First-principles data

1. InGaZnO4 (amorphous), Zn atom (bonded to 4 O at 1.94 to 2.06 Å), pristine structure from quench run 4: HSE06 on r2SCAN geometries (remark: such values missed their lab check; a learned potential made the glass) C_Q(⁶⁷Zn) 19.3 MHz